{"formula": "amorphous InGaZnO₄ with a low mass density of 4.75 g cm⁻³", "case": "O atom (bonded to 1 In and 2 Zn; 3.53 Å from the defect) at an O vacancy (charge +2; the missing O was bonded to 1 In, 1 Ga and 1 Zn; nearest metals In at 2.3 Å, Zn at 2.4 Å, Ga at 2.7 Å, Zn at 2.9 Å and Zn at 3.5 Å)", "xc": "DFT-r2SCAN", "remark": "not checked against measurements; a learned potential made the glass; includes a lasting rearrangement of the glass; without the cell's charged background, about 0.2 eV higher per unit of positive charge; with the core hole its sign may differ", "ΔEB(O 1s, initial state) with respect to the pristine-film O average [eV]": 0.39, "defect-induced initial-state shift in the O 1s binding energy of the same atom [eV]": 0.46}